Calculated properties

Calculations on F2O2Rb [P-1] with r2SCAN+rVV10 yield a number of 4p electrons per rubidium atom in filled states of 6.0, an occupied Rb 4p band centre relative to the VBM of -6.91 eV, a number of 2p electrons per oxygen atom in filled states of 3.5, an occupied O 2p band centre relative to the VBM of -6.14 eV, a number of 2p electrons per fluorine atom in filled states of 5.6 and an occupied F 2p band centre relative to the VBM of -0.59 eV.

Calculations on Al2Ba3Ge2 [Immm] with r²SCAN yield a number of 5p electrons per barium atom in filled states of 6.0, a mean energy of the filled barium 5p states measured from the Fermi level of -14.00 eV, a number of 3p electrons per aluminum atom in filled states of 2.5, a mean energy of the filled aluminum 3p states measured from the Fermi level of -2.49 eV, a number of 4s electrons per germanium atom in filled states of 1.5 and a mean energy of the filled germanium 4s states measured from the Fermi level of -8.12 eV.

Calculations on CdNa2O2 [P21/c] with r²SCAN yield a number of 4d electrons per cadmium atom in filled states of 9.9, an occupied Cd 4d band centre relative to the VBM of -6.73 eV, a number of 2p electrons per oxygen atom in filled states of 5.3 and an occupied O 2p band centre relative to the VBM of -1.22 eV.

Calculations on InNi9Y2 [Cmmm] with r²SCAN yield a number of 5p electrons per indium atom in filled states of 2.5 and a mean energy of the filled indium 5p states measured from the Fermi level of -3.49 eV.

With r2SCAN+rVV10, we obtain for AlGaSe2Te2Zn [C2] a number of 3d electrons per zinc atom in filled states of 10, an occupied Zn 3d band centre relative to the VBM of -6.86 eV, a number of 4s electrons per gallium atom in filled states of 1.1, an occupied Ga 4s band centre relative to the VBM of -7.17 eV, a number of 4p electrons per gallium atom in filled states of 1.8 and a number of 3p electrons per aluminum atom in filled states of 1.7.

Calculations on ScRhPdCu [Pmmm] with r²SCAN yield a number of 3d electrons per copper atom in filled states of 9.7 and a mean energy of the filled copper 3d states measured from the Fermi level of -2.46 eV.

Calculations on Ga2O3 [Cmc21] with r²SCAN yield a number of 4s electrons per gallium atom in filled states of 0.5, an occupied Ga 4s band centre relative to the VBM of -5.55 eV, a number of 4p electrons per gallium atom in filled states of 0.7, an occupied Ga 4p band centre relative to the VBM of -3.11 eV, a number of 2p electrons per oxygen atom in filled states of 5.0 and an occupied O 2p band centre relative to the VBM of -2.16 eV.

With r2SCAN+rVV10, we obtain for CH3NdO7S [P43] a number of 3p electrons per sulfur atom in filled states of 1.2, an occupied S 3p band centre relative to the VBM of -6.08 eV, a number of 2p electrons per oxygen atom in filled states of 4.8 and an occupied O 2p band centre relative to the VBM of -2.96 eV.

With r²SCAN, we obtain for Ag8Sn3 [C2/m] a number of 4d electrons per silver atom in filled states of 9.8, a mean energy of the filled silver 4d states measured from the Fermi level of -5.13 eV, a number of 5s electrons per tin atom in filled states of 1.7, a mean energy of the filled tin 5s states measured from the Fermi level of -7.40 eV, a number of 5p electrons per tin atom in filled states of 3.1 and a mean energy of the filled tin 5p states measured from the Fermi level of -3.39 eV.

With r2SCAN+rVV10, we obtain for C15H11ClO2 [P21] a number of 2p electrons per carbon atom in filled states of 2.8, an occupied C 2p band centre relative to the VBM of -4.56 eV, a number of 1s electrons per hydrogen atom in filled states of 0.7, an occupied H 1s band centre relative to the VBM of -5.34 eV, a number of 2p electrons per oxygen atom in filled states of 4.4 and an occupied O 2p band centre relative to the VBM of -4.08 eV.

With r²SCAN, we obtain for K2PtH4 [P42/mnm] a number of 3p electrons per potassium atom in filled states of 6.0, an occupied K 3p band centre relative to the VBM of -12.35 eV, a number of 5d electrons per platinum atom in filled states of 9.1, an occupied Pt 5d band centre relative to the VBM of -0.83 eV, a number of 1s electrons per hydrogen atom in filled states of 1.3 and an occupied H 1s band centre relative to the VBM of -1.89 eV.

With r²SCAN, we obtain for Ti2MnPt [Fm-3m] a number of 3d electrons per titanium atom in filled states of 2.9, a mean energy of the filled titanium 3d states measured from the Fermi level of -2.26 eV, a number of 3d electrons per manganese atom in filled states of 5.9, a mean energy of the filled manganese 3d states measured from the Fermi level of -2.16 eV, a number of 5d electrons per platinum atom in filled states of 8.8 and a mean energy of the filled platinum 5d states measured from the Fermi level of -4.74 eV.

With r²SCAN, we obtain for H6InKRb2 [Fm-3m] a number of 5p electrons per indium atom in filled states of 2.1, an occupied In 5p band centre relative to the VBM of -2.45 eV, a number of 1s electrons per hydrogen atom in filled states of 1.4 and an occupied H 1s band centre relative to the VBM of -1.63 eV.

With r²SCAN, we obtain for La2O6W [Pbca] a number of 2p electrons per oxygen atom in filled states of 4.8 and an occupied O 2p band centre relative to the VBM of -1.87 eV.

With r²SCAN, we obtain for Sr2In3Ge2 [C2/m] a number of 4p electrons per germanium atom in filled states of 3.2 and a mean energy of the filled germanium 4p states measured from the Fermi level of -2.40 eV.

Calculations on Au3GaSn [C2/m] with r²SCAN yield a number of 5s electrons per tin atom in filled states of 1.6, a mean energy of the filled tin 5s states measured from the Fermi level of -7.21 eV, a number of 5p electrons per tin atom in filled states of 2.6 and a mean energy of the filled tin 5p states measured from the Fermi level of -3.79 eV.

With r2SCAN+rVV10, we obtain for C3H10ClN3S [P-1] a number of 3p electrons per sulfur atom in filled states of 4.4, an occupied S 3p band centre relative to the VBM of -1.61 eV, a number of 3p electrons per chlorine atom in filled states of 5.7 and an occupied Cl 3p band centre relative to the VBM of -1.68 eV.

With r²SCAN, we obtain for AgMg3Pd4 [R-3m] a number of 4d electrons per palladium atom in filled states of 9.6, a mean energy of the filled palladium 4d states measured from the Fermi level of -3.05 eV, a number of 4d electrons per silver atom in filled states of 9.9 and a mean energy of the filled silver 4d states measured from the Fermi level of -4.80 eV.

With r²SCAN, we obtain for PtRhZr4 [I422] a number of 4d electrons per zirconium atom in filled states of 3.0, a mean energy of the filled zirconium 4d states measured from the Fermi level of -1.63 eV, a number of 4d electrons per rhodium atom in filled states of 8.3, a mean energy of the filled rhodium 4d states measured from the Fermi level of -2.96 eV, a number of 5d electrons per platinum atom in filled states of 8.8 and a mean energy of the filled platinum 5d states measured from the Fermi level of -4.30 eV.

With r2SCAN+rVV10, we obtain for C13H14AgClN2O4S2 [P-1] a number of 4d electrons per silver atom in filled states of 9.8, an occupied Ag 4d band centre relative to the VBM of -2.31 eV, a number of 2p electrons per carbon atom in filled states of 2.8, an occupied C 2p band centre relative to the VBM of -5.41 eV, a number of 2p electrons per oxygen atom in filled states of 4.7 and an occupied O 2p band centre relative to the VBM of -3.89 eV.

Calculations on CaGe2PtRh [I-4m2] with r²SCAN yield a number of 4d electrons per rhodium atom in filled states of 8.4, a mean energy of the filled rhodium 4d states measured from the Fermi level of -3.01 eV, a number of 5d electrons per platinum atom in filled states of 9.0, a mean energy of the filled platinum 5d states measured from the Fermi level of -4.31 eV, a number of 4s electrons per germanium atom in filled states of 1.5 and a mean energy of the filled germanium 4s states measured from the Fermi level of -9.53 eV.

Calculations on Br10NRe2Tl3 [I4/mmm] with r2SCAN+rVV10 yield a number of 6s electrons per thallium atom in filled states of 2.0, an occupied Tl 6s band centre relative to the VBM of -3.65 eV, a number of 6p electrons per thallium atom in filled states of 0.6, an occupied Tl 6p band centre relative to the VBM of -2.36 eV, a number of 5d electrons per rhenium atom in filled states of 5.0 and an occupied Re 5d band centre relative to the VBM of -3.31 eV.

Calculations on AgAs2AuNa4 [C2/m] with r²SCAN yield a number of 4d electrons per silver atom in filled states of 9.8, an occupied Ag 4d band centre relative to the VBM of -4.44 eV, a number of 5d electrons per gold atom in filled states of 9.7, an occupied Au 5d band centre relative to the VBM of -4.12 eV, a number of 4s electrons per arsenic atom in filled states of 1.8 and an occupied As 4s band centre relative to the VBM of -10.13 eV.

With r2SCAN+U, we obtain for Fe3O2(O2)3 [R-3m] a number of 3d electrons per iron atom in filled states of 5.7, a mean energy of the filled iron 3d states measured from the Fermi level of -6.22 eV, a number of 2p electrons per oxygen atom in filled states of 4.6 and a mean energy of the filled oxygen 2p states measured from the Fermi level of -4.37 eV.

Calculations on CHf2Sn [R3m] with r²SCAN yield a number of 5d electrons per hafnium atom in filled states of 3.0, a mean energy of the filled hafnium 5d states measured from the Fermi level of -3.14 eV, a number of 5s electrons per tin atom in filled states of 1.4, a mean energy of the filled tin 5s states measured from the Fermi level of -7.75 eV, a number of 5p electrons per tin atom in filled states of 2.7 and a mean energy of the filled tin 5p states measured from the Fermi level of -3.31 eV.

Calculations on Cu5HfPt6 [Cmmm] with r²SCAN yield a number of 5d electrons per hafnium atom in filled states of 3.0, a mean energy of the filled hafnium 5d states measured from the Fermi level of -3.79 eV, a number of 5d electrons per platinum atom in filled states of 9.1, a mean energy of the filled platinum 5d states measured from the Fermi level of -3.34 eV, a number of 3d electrons per copper atom in filled states of 9.7 and a mean energy of the filled copper 3d states measured from the Fermi level of -2.47 eV.

Calculations on As2Cs3S4 [C2/c] with r2SCAN+rVV10 yield a number of 5p electrons per cesium atom in filled states of 6.0, a mean energy of the filled cesium 5p states measured from the Fermi level of -8.41 eV, a number of 4s electrons per arsenic atom in filled states of 1.7, a mean energy of the filled arsenic 4s states measured from the Fermi level of -11.06 eV, a number of 4p electrons per arsenic atom in filled states of 3.0 and a number of 3p electrons per sulfur atom in filled states of 4.8.

With r2SCAN+rVV10, we obtain for C12H8Eu2N4O14 [C2/c] a number of 2p electrons per oxygen atom in filled states of 4.7, an occupied O 2p band centre relative to the VBM of -3.22 eV, a number of 2p electrons per nitrogen atom in filled states of 3.6, an occupied N 2p band centre relative to the VBM of -4.75 eV, a number of 1s electrons per hydrogen atom in filled states of 0.5 and an occupied H 1s band centre relative to the VBM of -6.96 eV.

With r²SCAN, we obtain for Ge2In3La3Ru [P-62m] a number of 5d electrons per lanthanum atom in filled states of 2.1, a mean energy of the filled lanthanum 5d states measured from the Fermi level of -2.22 eV, a number of 4f electrons per lanthanum atom in filled states of 0.2, a mean energy of the filled lanthanum 4f states measured from the Fermi level of -1.55 eV, a number of 4d electrons per ruthenium atom in filled states of 7.4 and a mean energy of the filled ruthenium 4d states measured from the Fermi level of -1.65 eV.

With r2SCAN+rVV10, we obtain for FrCeZnTe3 [Cmcm] a number of 5d electrons per cerium atom in filled states of 1.9, a number of 4f electrons per cerium atom in filled states of 1.3, an occupied Ce 4f band centre relative to the VBM of -0.18 eV, a number of 3d electrons per zinc atom in filled states of 10, an occupied Zn 3d band centre relative to the VBM of -7.44 eV and a number of 5s electrons per tellurium atom in filled states of 1.8.

With r²SCAN, we obtain for In2NdNi9 [P4/mbm] a number of 5d electrons per neodymium atom in filled states of 2.5, a mean energy of the filled neodymium 5d states measured from the Fermi level of -2.80 eV, a number of 3d electrons per nickel atom in filled states of 8.8, a mean energy of the filled nickel 3d states measured from the Fermi level of -2.07 eV, a number of 5s electrons per indium atom in filled states of 1.2 and a mean energy of the filled indium 5s states measured from the Fermi level of -6.69 eV.

Calculations on O9Rb6Te2 [C2/c] with r²SCAN yield a number of 2p electrons per oxygen atom in filled states of 5.1 and an occupied O 2p band centre relative to the VBM of -2.52 eV.